First-principles data

## AgSbS (C2/m), at 3 GPa
revTPSS results
atomic volume: 22 Å³/atom